ZnAl2Se4 (space group P-3m1) | r2SCAN | heat of formation: -0.84 eV per atom
Cl7 Sb1 Zn1 (space group C2/c, No. 15) | r2SCAN+rVV10 | heat of formation: -1.06 eV per atom
Ag1 As2 Mn5 (space group I4/mcm, No. 140) | r2SCAN+rVV10 | heat of formation: -0.13 eV per atom
niobium dinitride (space group C2/m, No. 12) | r2SCAN | heat of formation: -0.91 eV per atom
F8 Nb1 Ni1 (space group P$\bar{1}$, No. 2) | r2SCAN+U+rVV10 | heat of formation: -2.72 eV per atom
Si4 Ti1 V1 (space group F222, No. 22) | r2SCAN | heat of formation: -0.48 eV per atom
Si5 Y1 (space group P3, No. 143) | r2SCAN | heat of formation: -0.24 eV per atom
MgScSbO5 (space group P21/c) | r2SCAN+rVV10 | heat of formation: -2.71 eV per atom
Cs1 In2 (space group Pm$\bar{3}$m, No. 221) | r2SCAN | heat of formation: -0.24 eV per atom
Bi2 F10 Rb2 Tl1 (space group Pmmm, No. 47) | r2SCAN | heat of formation: -2.59 eV per atom
As3 Bi1 Ga4 (space group P$\bar{4}$3m, No. 215) | r2SCAN+rVV10 | heat of formation: -0.27 eV per atom
NiIr2Cu (space group P4mm) | r2SCAN | heat of formation: 0.06 eV per atom
Hg1 Mg3 O4 (space group Pmn2$_{1}$, No. 31) | r2SCAN | heat of formation: -2.20 eV per atom
Te2S5 (space group C2) | r2SCAN+rVV10 | heat of formation: 0.05 eV per atom
Cl13 P1 Re2 (space group P2$_{1}$/m, No. 11) | r2SCAN+rVV10 | heat of formation: -0.92 eV per atom
Ge1 V8 W1 (space group P2/m, No. 10) | r2SCAN | heat of formation: -0.13 eV per atom
Cl1 La1 O6 S1 (space group C2/m, No. 12), non-spin-polarized | r2SCAN+rVV10 | heat of formation: -1.78 eV per atom
nickel disulfide (space group P2$_{1}$/c, No. 14) | r2SCAN+rVV10 | heat of formation: -0.35 eV per atom; vs experiment: NiS2 (Pa-3): formation enthalpy = -34 kcal/mol (298 K)
In2 Ti5 W3 (space group Pmmm, No. 47) | r2SCAN | heat of formation: -0.15 eV per atom
La4 O9 Y2 (space group C2/m, No. 12) | r2SCAN | heat of formation: -3.73 eV per atom
Eu2 Se5 Y2 (space group C2/m, No. 12) | r2SCAN | heat of formation: -2.25 eV per atom
Be1 H4 Mg1 (space group I4$_{1}$/a, No. 88) | r2SCAN | heat of formation: -0.13 eV per atom
In3 Mo1 O6 (space group Ibca, No. 73) | r2SCAN+U | heat of formation: -1.90 eV per atom
PtV2Te3 (space group R-3m) | r2SCAN+rVV10 | heat of formation: -0.42 eV per atom
LiV2Mo4N8 (space group Pbam) | r2SCAN | heat of formation: -0.85 eV per atom
Bi1 K1 Se2 (space group P6$_{3}$/mmc, No. 194) | r2SCAN+rVV10 | heat of formation: -0.92 eV per atom
Be2 Cd3 O5 (space group P$\bar{4}$2$_{1}$m, No. 113) | r2SCAN | heat of formation: -1.90 eV per atom
Y2Cu3As4 (space group P4/nmm) | r2SCAN+rVV10 | heat of formation: -0.84 eV per atom
Al1 Co2 Li1 (space group Fm$\bar{3}$m, No. 225), non-spin-polarized | r2SCAN | heat of formation: 0.07 eV per atom
Ca1 O5 Sr4 (space group I4/m, No. 87) | r2SCAN | heat of formation: -3.00 eV per atom
Al1 F4 S1 Sm1 (space group P2$_{1}$/c, No. 14) | r2SCAN+rVV10 | heat of formation: -3.63 eV per atom
Cu2 Fe1 O7 Sc3 (space group R3m, No. 160) | HSE06 | heat of formation: -2.60 eV per atom